First-principles data

[DFT-r2SCAN] ruthenium (P6₃/mmc), free-standing (0001) slab, 1.07 nm thick,, 5-atomic-layer slab, ordered N adsorption on the top side at a coverage of 7.9 × 10¹⁴ atoms/cm², conduction along [112̄0] at 300 K (remark: not checked against measurements): ballistic conductance per width = 16.9 G₀/nm, ballistic conductance per cross-sectional area = 1.23 ×10¹⁵ S/m², ratio to the bulk's ballistic conductance per area = 0.841, ratio to the bulk's conductivity (at the same constant relaxation time) = 0.563, ratio to the clean film's ballistic conductance (along the same crystal direction) = 0.694
[RPBE on rescaled PBEsol geometries] platinum (Fm3̄m), free-standing (110) slab, 0.69 nm thick,, thickness 5 ML, temperature 300 K, current direction [001] (remark: not checked against measurements): ballistic conductance per width (Fermi level shifted by -0.2 eV) = 14.1 G₀/nm, ballistic conductance per width (Fermi level shifted by -0.1 eV) = 15.8 G₀/nm, ballistic conductance per width (Fermi level shifted by +0.1 eV) = 13.0 G₀/nm, ballistic conductance per width (Fermi level shifted by +0.2 eV) = 11.1 G₀/nm
[PBEsol on rescaled r2SCAN geometries] tantalum (Im3̄m), free-standing (111) slab, 0.48 nm thick,, thickness 5 ML, temperature 300 K, current direction [101̄] (remark: not checked against measurements; functionals differ widely on its moments): ballistic conductance per width = 5.11 G₀/nm, ballistic conductance per cross-sectional area = 0.836 ×10¹⁵ S/m², ratio to the bulk's ballistic conductance per area = 0.466, ratio to the bulk's conductivity (at the same constant relaxation time) = 0.271
[PBEsol on rescaled r2SCAN geometries] molybdenum (Im3̄m), free-standing (110) slab, 1.12 nm thick,, thickness 5 ML, temperature 300 K, current direction [11̄1̄] (remark: not checked against measurements): ballistic conductance per width (Fermi level shifted by -0.2 eV) = 19.5 G₀/nm, ballistic conductance per width (Fermi level shifted by -0.1 eV) = 19.4 G₀/nm, ballistic conductance per width (Fermi level shifted by +0.1 eV) = 22.9 G₀/nm, ballistic conductance per width (Fermi level shifted by +0.2 eV) = 25.7 G₀/nm
[PBEsol on rescaled r2SCAN geometries] cobalt disilicide (Fm3̄m), free-standing (111) slab, 1.23 nm thick,, 12 atomic planes, both sides ending in Si 0.77 Å above the adjacent Co plane as cut, ordered Cl overlayer adsorbed on the upper side at 8.2 atoms nm⁻², current in the [101̄] direction at 300 K (remark: not checked against measurements): ballistic conductance per width (Fermi level shifted by -0.2 eV) = 12.5 G₀/nm, ballistic conductance per width (Fermi level shifted by -0.1 eV) = 12.1 G₀/nm, ballistic conductance per width (Fermi level shifted by +0.1 eV) = 9.91 G₀/nm, ballistic conductance per width (Fermi level shifted by +0.2 eV) = 8.51 G₀/nm
[DFT-r2SCAN] tungsten (Im3̄m), free-standing (100) slab, 3.01 nm thick,, thickness 19 ML, temperature 300 K, current direction [011] (remark: not checked against measurements): ballistic conductance per width = 25.8 G₀/nm, ballistic conductance per cross-sectional area = 0.664 ×10¹⁵ S/m², ratio to the bulk's ballistic conductance per area = 0.839, ratio to the bulk's conductivity (at the same constant relaxation time) = 0.430
[PBEsol on rescaled r2SCAN geometries] titanium nitride (Fm3̄m), free-standing (111) slab, 3.06 nm thick,, conduction along [101̄] at 300 K, 25 layers of atoms, each face ending in titanium (remark: not checked against measurements): ballistic conductance per width = 28.0 G₀/nm, ballistic conductance per cross-sectional area = 0.715 ×10¹⁵ S/m², ratio to the bulk's ballistic conductance per area = 0.564, ratio to the bulk's conductivity (at the same constant relaxation time) = 0.349, share of the ballistic conductance in the majority spin channel = 48 %
[RPBE on rescaled r2SCAN geometries] scandium trialuminide (Pm3̄m), free-standing (111) slab, 3.07 nm thick,, thickness 13 ML, temperature 300 K, current direction [12̄1] (remark: not checked against measurements): ballistic conductance per width = 14.6 G₀/nm, ballistic conductance per cross-sectional area = 0.365 ×10¹⁵ S/m², ratio to the bulk's ballistic conductance per area = 0.657, ratio to the bulk's conductivity (at the same constant relaxation time) = 0.471
[RPBE on rescaled r2SCAN geometries] gold (Fm3̄m), free-standing (110) slab, 0.44 nm thick,, thickness 3 ML, temperature 300 K, current direction [001] (remark: not checked against measurements): ballistic conductance per width (Fermi level shifted by -0.2 eV) = 4.55 G₀/nm, ballistic conductance per width (Fermi level shifted by -0.1 eV) = 4.79 G₀/nm, ballistic conductance per width (Fermi level shifted by +0.1 eV) = 5.06 G₀/nm, ballistic conductance per width (Fermi level shifted by +0.2 eV) = 5.12 G₀/nm
[PBEsol on rescaled r2SCAN geometries] nickel monosilicide (Pnma), free-standing (100) slab, 0.77 nm thick,, 12 atomic planes, both sides ending in Si 0.87 Å above the adjacent Ni plane as cut, ordered N overlayer adsorbed on the upper side at 5.4 atoms nm⁻², current in the [001] direction at 300 K (remark: not checked against measurements; partly reconstructed from the ideal cut): ballistic conductance per width (Fermi level shifted by -0.2 eV) = 2.38 G₀/nm, ballistic conductance per width (Fermi level shifted by -0.1 eV) = 2.03 G₀/nm, ballistic conductance per width (Fermi level shifted by +0.1 eV) = 3.17 G₀/nm, ballistic conductance per width (Fermi level shifted by +0.2 eV) = 3.76 G₀/nm
[PBEsol on rescaled r2SCAN geometries] nickel monoaluminide (Pm3̄m), free-standing (110) slab, 1.82 nm thick,, 9-atomic-layer slab, ordered N adsorption on the top side at a coverage of 8.6 × 10¹⁴ atoms/cm², conduction along [11̄0] at 300 K (remark: not checked against measurements): ballistic conductance per width (Fermi level shifted by -0.2 eV) = 14.1 G₀/nm, ballistic conductance per width (Fermi level shifted by -0.1 eV) = 13.5 G₀/nm, ballistic conductance per width (Fermi level shifted by +0.1 eV) = 13.4 G₀/nm, ballistic conductance per width (Fermi level shifted by +0.2 eV) = 13.4 G₀/nm
[DFT-r2SCAN] osmium (P6₃/mmc), free-standing (0001) slab, 0.22 nm thick,, conduction along [11̄00] at 300 K, thickness of 1 atomic plane (remark: not checked against measurements; the relaxation wasn't fully converged; magnetic here, unlike the bulk, perhaps spuriously; functionals differ widely on its moments; a lower magnetic state may have been missed): ballistic conductance per width = 9.03 G₀/nm, ballistic conductance per cross-sectional area = 3.24 ×10¹⁵ S/m², ratio to the bulk's ballistic conductance per area = 2.88, ratio to the bulk's conductivity (at the same constant relaxation time) = 3.31, share of the ballistic conductance in the majority spin channel = 43 %
[DFT-r2SCAN] copper (Fm3̄m), free-standing (111) slab, 0.21 nm thick,, conduction along [12̄1] at 300 K, thickness of 1 atomic plane (remark: not checked against measurements): ballistic conductance per width = 3.27 G₀/nm, ballistic conductance per cross-sectional area = 1.23 ×10¹⁵ S/m², ratio to the bulk's ballistic conductance per area = 1.09, ratio to the bulk's conductivity (at the same constant relaxation time) = 1.28
[RPBE on rescaled r2SCAN geometries] niobium (Im3̄m), free-standing (111) slab, 0.67 nm thick,, thickness 7 ML, temperature 300 K, current direction [12̄1] (remark: not checked against measurements; functionals differ widely on its moments): ballistic conductance per width (Fermi level shifted by -0.2 eV) = 6.74 G₀/nm, ballistic conductance per width (Fermi level shifted by -0.1 eV) = 5.46 G₀/nm, ballistic conductance per width (Fermi level shifted by +0.1 eV) = 6.07 G₀/nm, ballistic conductance per width (Fermi level shifted by +0.2 eV) = 6.38 G₀/nm
[DFT-r2SCAN] rhodium metal (Fm3̄m), free-standing (100) slab, 0.19 nm thick,, conduction along [001] at 300 K, thickness of 1 atomic plane (remark: not checked against measurements; magnetic here, unlike the bulk, perhaps spuriously): ballistic conductance per width = 7.23 G₀/nm, ballistic conductance per cross-sectional area = 2.95 ×10¹⁵ S/m², ratio to the bulk's ballistic conductance per area = 1.24, ratio to the bulk's conductivity (at the same constant relaxation time) = 1.22, share of the ballistic conductance in the majority spin channel = 26 %
[RPBE on rescaled r2SCAN geometries] molybdenum phosphide (P6̄m2), free-standing (0001) slab, 0.8 nm thick,, 5 atomic layers thick, Mo-terminated top and bottom, top side covered with 5.5 ordered F adatoms per nm², current in the [11̄00] direction at 300 K (remark: not checked against measurements): ballistic conductance per width (Fermi level shifted by -0.2 eV) = 8.84 G₀/nm, ballistic conductance per width (Fermi level shifted by -0.1 eV) = 7.52 G₀/nm, ballistic conductance per width (Fermi level shifted by +0.1 eV) = 6.15 G₀/nm, ballistic conductance per width (Fermi level shifted by +0.2 eV) = 5.81 G₀/nm